Simulation summary

zinc molybdenum oxide (I41/a) / LDA / mean electronic relative permittivity 5.438 / long-wavelength refractive index (mean over directions) 2.332 / birefringence (extraordinary less ordinary index) -0.201
Sb2Ge2O7 (C2/m), at 12 GPa / HLE16 / mean electronic relative permittivity 4.675 / long-wavelength refractive index (mean over directions) 2.162